ordered GaP0.5As0.5 [Cm]
functional: PBEsol
remark: doubtful
average high-frequency dielectric constant: 12.07
long-wavelength refractive index n∞ averaged over polarisation directions: 3.474

YFeC2 [Cc]
functional: PET-OMat-S (machine-learned potential)
remark: without LO-TO splitting
ω_max(Γ): 1205 cm^-1

CdSeO4 (cadmium selenate) [Cmcm]
functional: GW (G₀W₀@r2SCAN)
calculated electronic band gap: 4.6 eV

PtIrCu2Al2 [Fmm2]
functional: optB88-vdW
volume per atom: 15 A^3/atom

InSr2 [P-62m]
functional: WC
volume per atom: 38 A^3/atom

Hg3Pb2S2Te3 [Cm]
functional: MACE-MPA-0 (machine-learned potential)
isotropic shear modulus μ (Hill approximation): 6.71 GPa
polycrystalline Young's modulus (Hill): 17.75 GPa
Poisson's ratio (Voigt–Reuss–Hill average): 0.323
longitudinal wave velocity of the polycrystalline aggregate: 1.938 km/s
transverse elastic wave velocity in the polycrystal: 0.991 km/s
elastic Debye temperature θD: 100.5 K

Ru6AgCo [P2/m]
functional: SevenNet-l3i5 (machine-learned potential)
formation energy from the elements: 0.3 eV per atom

Nb7Ru [I4/mmm]
functional: LDA (VWN)
density of states within about 0.2 eV of the Fermi energy: 0.819 states/eV per atom

CdGeTeO6 [P-31m], -1.5% biaxial strain in the (0001) plane
functional: r2SCAN+D3(BJ)
volume per atom: 12 A^3/atom

CTe2 (carbon ditelluride) [Pbcn]
functional: evGW0@r2SCAN
calculated electronic band gap: 2.1 eV

AlGa4In3As8 [Pm], (010) in-plane biaxial strain of +1%
functional: PBEsol
energy relative to the unstrained structure: 1.864 meV per atom
mean in-plane stress (negative in compression): 1.262 GPa

cubic Laves phase uranium dialuminide, under uniaxial strain of +2.4% in the [001] direction
functional: LDA
magnetic moment: 0.6 μ_B/atom

YbFCl [P4/nmm], under 12 GPa pressure
functional: Hartree-Fock
remark: 4f levels left out
median energy of optical transitions: 20.66 eV

Sc2OS2 [P4/nmm], (001) in-plane biaxial strain of +3.6%, no out-of-plane cell relaxation
functional: r2SCAN
energy relative to the unstrained structure: 31.84 meV per atom
mean in-plane stress (negative in compression): 7.600 GPa

GeIn4STe6 [P-3m1]
functional: v2-sregTM
density of states within about 0.4 eV of the Fermi energy: 0.276 states/eV per atom

WNbNaO6 [P-42_1m]
functional: G0W0+BSE
lowest direct exciton binding energy: 0.619 eV
reflectance (589 nm): 15.69 %
refractive index n (λ = 589 nm): 2.312

PtSn3S3Se5 [P3m1]
functional: MS2
calculated min. direct gap: 1.155 eV

Mg2SnO4 (magnesium orthostannate) [C2/m], under uniaxial strain of -0.75% in the [100] direction
functional: MVS
remark: doubtful
hole effective mass (harmonic mean over directions): 2.707 mₑ

CuPt5Co4 [P4/mmm], (001) in-plane biaxial strain of +3%
functional: r2SCAN
volume per atom: 14 A^3/atom

Cd2PbSeTe2 [P3m1], under 1 GPa pressure
functional: LDA
remark: doubtful: the result may owe much to the strain of another method's geometry
calculated min. direct gap: 0.244 eV

ordered Sn0.375Si0.625 [Pmm2]
functional: r2SCAN+rVV10
remark: doubtful: the gap is so narrow that the bands may be crossed or inverted
calculated electronic band gap: 0.0 eV

ZnCuBaGe2 [I-4m2]
functional: PBEsol
calculated electronic band gap: 0.0 eV

PbSrCl6 [R-3m], keeping the SrPtCl6 lattice
functional: r2SCAN+D3(BJ)
remark: doubtful
hole effective mass (harmonic mean over directions): 0.594 mₑ

VZr2HfN4 [Cm], +1.5% strain along the [100] axis, no transverse cell relaxation
functional: PBEsol
mean NN distance: 2.204 Å
minimum first-shell coordination distance d_min of N: 2.128 Å
maximum distance from N to its first-shell neighbors: 2.316 Å